double perovskite Ca<sub>2</sub>CoO<sub>6</sub>W (001), Ca<sub>2</sub>O<sub>2</sub> termination above 2 O, from the bulk band edges; r2SCAN+U; ionization potential (IP) 4.3 eV
CoO<sub>14</sub>S<sub>2</sub>Te<sub>2</sub>Y<sub>2</sub> (010) [P-1], O termination above O and OTe, from the bulk band edges; r2SCAN+U; ionization potential (IP) 7.0 eV
Al<sub>2</sub>Ba<sub>5</sub>Er<sub>2</sub>O<sub>13</sub>Zr (0001) [P6<sub>3</sub>/mmc], BaO termination above Al, from the bulk band edges; r²SCAN (remark: 4f levels left out); ionization potential (IP) 5.2 eV
AsS<sub>3</sub>Te (021) [P2<sub>1</sub>/c], S termination above S and As<sub>2</sub>S, from the bulk band edges; r2SCAN+rVV10; ionization potential (IP) 5.2 eV
RhSSb (110) [P2<sub>1</sub>3], S termination above Rh, from the bulk band edges; r²SCAN; ionization potential (IP) 5.3 eV
BiMgO<sub>5</sub>V (10-2) [P2<sub>1</sub>/c], O termination above BiO, O, V, Mg and O, from the bulk band edges; HSE06; ionization potential (IP) 7.8 eV
Ca<sub>2</sub>O<sub>4</sub>Sn (010) [Pbam], O termination above Ca, from the bulk band edges; r²SCAN; ionization potential (IP) 5.3 eV
N<sub>3</sub>O<sub>9</sub>Tm (201) [P2<sub>1</sub>/c], 2 O (out of 5 O) termination above O (out of TmNO<sub>2</sub>), NO (out of N<sub>2</sub>O), N (out of N<sub>2</sub>O), Tm (out of TmNO<sub>2</sub>), 2 O (out of 5 O), O, 3 O (out of 5 O), NO<sub>2</sub> (out of TmNO<sub>2</sub>), NO (out of N<sub>2</sub>O), N (out of N<sub>2</sub>O), TmNO (out of TmNO<sub>2</sub>), 3 O (out of 5 O) and O, from the bulk band edges; HSE06 (remark: 4f levels left out); ionization potential (IP) 9.0 eV